DFT results

mBEEF gives La2Ir4AsP3 in P-4m2 a density of states within about 0.4 eV of the Fermi level of 0.480 states/eV per atom. r²SCAN gives Sc4AuZn3 in P4/mmm a density of states within about 0.4 eV of the Fermi level of 0.660 states/eV per atom. r²SCAN+rVV10 predicts that a neutral Fe-site vacancy (site 1 of 2) in Tl2Fe3S4 in C2/m (36 atoms/cell) has a density of states within about 0.4 eV of the Fermi level of 0.442 states/eV per atom, a spin polarisation near the Fermi level of 9.47 %, a net spin moment of the cell of 39.99 μB and a largest spin moment on one atom of 3.334 μB. r²SCAN gives Si13C in Imm2 a lattice constant a of 3.735 Å, a lattice constant b of 26.30 Å and a lattice constant c of 5.274 Å. HSE06 gives the (110) surface of Rh5NiAl4 in P4/mmm (8.4 Å film) a density of states within about 0.2 eV of the Fermi level of 0.279 states/eV per atom, a spin polarisation near the Fermi level of 2.40 % and a largest spin moment on one atom of 1.425 μB. r²SCAN gives a neutral Co-on-Fe antisite defect (14-fold site) in Fe3Co4Pt in I4/mmm (32 atoms/cell) a density of states within about 0.4 eV of the Fermi level of 0.589 states/eV per atom, a spin polarisation near the Fermi level of -58.76 %, a net spin moment of the cell of 64.55 μB and a largest spin moment on one atom of 3.175 μB. HSE06 gives a neutral Mg-on-Cu antisite defect (site 1 of 2) in MgCu6Al in P-6m2 (24-atom supercell, elemental reference states) (remark: doubtful: it includes the strain energy of another functional's geometry) a formation energy of 0.72 eV. HSE06 predicts that the (110) CuInSn2 surface in P4/mmm (film thickness 6.8 Å) has a density of states within about 0.2 eV of the Fermi level of 0.272 states/eV per atom.